Calculated properties

Task: estimate the PBE result for TiVO4 (Pc) (+1.5% biaxial strain in the (001) plane).
Answer: magnetic moment 0.17 μB per atom

Q: What does HSE06 give for niobium chromium nitride (NbCrN<sub>2</sub>) (P4/mmm, No. 123) (uniaxial strain ∥ [100]: +1.5%)?
A: The magnetic moment is 0.60 μB per atom.

Q: What does PBE give for the Fe-Pt-Ni compound FePt<sub>2</sub>Ni (P4/mmm, No. 123) (uniaxial strain ∥ [001]: +2.4%)?
A: The magnetic moment is 1.06 μB per atom.

Task: estimate the LDA result for iron platinum boride (FePtB<sub>2</sub>) (Amm2, No. 38).
Answer: magnetic moment 0.00 μB per atom

Task: estimate the PBE result for FeNi<sub>2</sub>O<sub>6</sub>Sb (R3, No. 146) (biaxially strained by -1% in the (0001) plane) (remark: doubtful).
Answer: magnetic moment 0.50 μB per atom

Task: estimate the PBEsol result for the Rh-Co compound RhCo (P-3m1, No. 164) (uniaxial strain ∥ [11-20]: +1%).
Answer: magnetic moment 0.00 μB per atom

Task: estimate the PBEsol result for La3FeAl2O9 (P4/mmm) (+2% biaxial strain in the (110) plane, other dimensions held).
Answer: magnetic moment 0.16 μB per atom

Task: estimate the r²SCAN+rVV10 result for an isolated sheet of ClOV (strained +1% along both in-plane axes).
Answer: magnetic moment 0.67 μB per atom

Q: What does PBEsol give for MnZnTe2 (P-4m2) (-1.5% biaxial strain in the (001) plane)?
A: The magnetic moment is 0.00 μB per atom.

Task: estimate the WC result for manganese boride (MnB<sub>2</sub>) (P6/mmm, No. 191) (remark: not the ground state).
Answer: magnetic moment 0.57 μB per atom
As measured, it has a saturation moment per atom of 0.0833 μB (AlB2 type, bulk magnetic measurements).

Q: What does PBE give for the V-Ni-Sn compound V<sub>4</sub>NiSn (P4/mcc, No. 124)?
A: The magnetic moment is 0.14 μB per atom.

Q: What does r²SCAN give for gold indium chromium sulfide (AuInCr<sub>4</sub>S<sub>8</sub>) (F-43m, No. 216)?
A: The magnetic moment is 0.86 μB per atom.

Q: What does PBE+U give for lanthanum silver manganese oxide (La<sub>2</sub>Ag<sub>2</sub>Mn<sub>3</sub>O<sub>10</sub>) (I4/mmm, No. 139)?
A: The magnetic moment is 0.53 μB per atom.

Q: What does PBE+U give for yttrium iron vanadium oxide (YFeVO<sub>4</sub>) (P2<sub>1</sub>/m, No. 11)?
A: The magnetic moment is 0.00 μB per atom.

Task: estimate the PBEsol result for CuO<sub>4</sub>S (Pmn2<sub>1</sub>, No. 31).
Answer: magnetic moment 0.09 μB per atom

Q: What does PBEsol give for CoNiF4 (Cmmm) (+2.4% biaxial strain in the (001) plane)?
A: The magnetic moment is 0.17 μB per atom.

Q: What does vdW-DF-cx give for Fe8Co7Ni (P4/mmm)?
A: The magnetic moment is 2.23 μB per atom.

Q: What does rev-vdW-DF2 give for NiPS<sub>3</sub> (C2/m, No. 12) (biaxially strained by -1% in the (001) plane)?
A: The magnetic moment is 0.00 μB per atom.

Task: estimate the LAK result for Nb2TiHfO8 (Pmmm).
Answer: magnetic moment 0.16 μB per atom

Task: estimate the r²SCAN result for neodymium iron silver silicide (NdFeAgSi<sub>3</sub>) (P-6m2, No. 187).
Answer: magnetic moment 0.80 μB per atom

Task: estimate the HSE06 result for potassium lanthanum chromium oxide (KLaCrO<sub>3</sub>) (Imm2, No. 44) (remark: not the ground state).
Answer: magnetic moment 0.67 μB per atom

Task: estimate the PBE result for the Fe-Ru-Ni compound Fe<sub>2</sub>RuNi (P4/mmm, No. 123) (remark: not the ground state; doubtful).
Answer: magnetic moment 1.59 μB per atom

Q: What does PBE give for IrCo2Ga3 (P4/mmm) (at 9 GPa)?
A: The magnetic moment is 0.09 μB per atom.

Task: estimate the PBE result for Re<sub>2</sub>S<sub>2</sub>SeTe (P3m1, No. 156).
Answer: magnetic moment 0.00 μB per atom